Calculated properties

With MACE-MPA-0 (machine-learned potential), we obtain for VCr3CN in Imm2, #44 a bulk modulus of 191 GPa.

With PBEsol, we obtain for Pd2SrBaP2 in P-3m1, #164 a bulk modulus of 79 GPa.

With PET-OMat-S (machine-learned potential), we obtain for Cr6Ta3ZrHf2 in Cmmm, #65 a bulk modulus of 143 GPa.

With MACE-MPA-0 (machine-learned potential), we obtain for Ni2RuY3 in P4/mmm, #123 a bulk modulus of 87 GPa.

Calculations on La3As2S in Immm, #71 with PBEsol yield a bulk modulus of 77 GPa.

Calculations on Ti2GaS in R3m with SevenNet-l3i5 (machine-learned potential) yield a bulk modulus of 121 GPa.

Calculations on NaCdP in P63/mmc with PET-OMat-S (machine-learned potential) yield a bulk modulus of 30 GPa.

Calculations on VZr2HfN4 in Pmmm, #47 with SevenNet-l3i5 (machine-learned potential) yield a bulk modulus of 241 GPa.

With PBEsol, we obtain for HfTiNbPd in P4mm a bulk modulus of 155 GPa.

With PBEsol, we obtain for Ta2Ni4Al3Ga3 in I4/mmm a bulk modulus of 175 GPa.

Calculations on Pb2As2STe4 in R3m, #160 with rVV10 yield a bulk modulus of 35 GPa.

Calculations on In2Sc4O in I4/mmm, #139 with PBEsol yield a bulk modulus of 84 GPa.

Calculations on ZrCu2Na2O4 in C2/m, #12 with SevenNet-0 (machine-learned potential) yield a bulk modulus of 77 GPa.

Calculations on CoNi4Al5 in P4/mmm with PBEsol yield a bulk modulus of 178 GPa.

Calculations on In5Sr in F-43m, #216 with PBEsol yield a bulk modulus of 41 GPa.

Calculations on Mg3CdO4 in R-3m, #166 with PBEsol yield a bulk modulus of 152 GPa.